rhombohedral Bi₂Se₃, substitutional Co impurity at the Bi site, 1 in 14
functional: rVV10
substitution energy: 1.54 eV

In₃B₂As₄Sb in P1, No. 1, substitutional Ge impurity at the As site (site 2 of 4), 1 in 16
functional: r2SCAN
substitution energy: 1.16 eV

Nb₄N₅ in I4/m, No. 87, substitutional B impurity at the N site (4-fold site), 1 in 20
functional: r2SCAN+D3(BJ)
substitution energy: 3.11 eV

Al₄As₃Sb in I-42m, No. 121, substitutional Bi impurity at the Sb site, 1 in 4
functional: HSE06
substitution energy: 0.64 eV